Calculated properties

| compound | case | functional | remark | out-of-plane polar cation–anion displacement in cation layer 2 [Å] | out-of-plane polar cation–anion displacement in cation layer 3 [Å] | out-of-plane polar cation–anion displacement in cation layer 4 [Å] | out-of-plane polar cation–anion displacement in cation layer 5 [Å] | out-of-plane polar cation–anion displacement in cation layer 6 [Å] | out-of-plane polar cation–anion displacement in cation layer 7 [Å] |
|---|---|---|---|---|---|---|---|---|---|
| shorted FeCAP made of (001)-oriented Pca21 ZrO₂ and Mo(110) electrodes | 8 cation planes thick, bcc Mo strained to fit the film, abrupt single-domain model, polarization counted from cubic fluorite, with 1/2 O added for each outermost cation at its top interface, polarized toward the top interface, planes counted from the interface that the polarization points away from | r²SCAN+rVV10 | not checked against measurements | 0.27 | 0.28 | 0.29 | 0.29 | 0.29 | 0.29 |
| (001)-oriented polar orthorhombic Hf₀.₅Zr₀.₅O₂ (space group Pca2_1) between short-circuited titanium-terminated TiN(111) electrodes | 8 cation planes thick, ordered alloy, rock-salt TiN strained to fit the film, abrupt single-domain model, polarization counted from cubic fluorite, polarized from bottom to top, with one O moved from the film's outermost layer into the electrode at the top interface, one per 79 Å², neutral cell, planes counted from the interface that the polarization points away from | r²SCAN+rVV10 | not checked against measurements; an electrode reconstructed; the defect may be spread over several sites; the film became distorted at an interface | 0.27 | 0.27 | 0.28 | 0.28 | 0.27 | 0.18 |